CuAg7 in No. 225 by SG4 -> enthalpy of formation 0.0 eV atom⁻¹
AlPtHf in No. 194 by RPA@r2SCAN -> enthalpy of formation -0.9 eV atom⁻¹